Pd4Pb in I4/m, (110) surface by DFT-r2SCAN -> workfunction 4.5 eV